Calculated properties

trigonal HgN₂O₆ (P3̄, trigonal) by r2SCAN+D4 -> calculated least direct gap 2.74 eV
trigonal Al₁₃Cu₂Ge₂Ni₁₂ (P3̄m1, trigonal), (0001)-oriented surface by r2SCAN -> adsorption energy of Cl by r2SCAN -0.31 eV
trigonal Pt₃RhSb₄ (P3̄m1, trigonal) by r2SCAN -> net magnetic moment 0.00 μB per atom
monoclinic BiGeISe₂ (C2/m, monoclinic) by r2SCAN+D4 -> volume 29.2 Å³ per atom
Pt2Si3 (P63/mmc), (10-10) surface, slab: large by the study of adsorption in BEEF-vdW (on RPBE's structures) -> spread of the adsorption energy of H over BEEF-vdW's ensemble 0.07 eV, spread of the adsorption energy of CO over BEEF-vdW's ensemble 0.11 eV, spread of the adsorption energy of H less that of CO over BEEF-vdW's ensemble 0.07 eV
monoclinic Al₂Ge₅O₁₃ (C2/c, monoclinic), hydrogen at an interstitial site (Hᵢ) by the study of a defect in HSE06 (with r2SCAN+rVV10's lattice and size correction) -> formation energy of interstitial H⁺ at the valence-band top, from H2 gas, by HSE06 -2.30 eV
triclinic Al₄CuGa₃N₂₄TaV₅Zn₁₀ (P1, triclinic) by HSE06 -> calculated band gap 2.12 eV
NdNiSi (P4/nmm) by r2SCAN+rVV10 -> density 6.76 g/cm³, states at Fermi level 0.784 per eV per atom